Simulation summary

At the RPBE//rev-vdW-DF2 level, the reaction Rh(acac)(cod)* + O* → Rh(acac)* + cyclo[CH(O)CH2CH2CHCHCH2CH2CH]* on Rh(111) precovered with 5.1 O per nm² (1.57 nm² cell, acac: acetylacetonate, cod: 1,5-cyclooctadiene) (remark: the barrier may be far too high, as the path may not begin at the reactant's lowest pose; the path may rise further; only an estimate, as no saddle converged) shows an activation energy E_a (reference: reactants adsorbed separately) of 3.18 eV.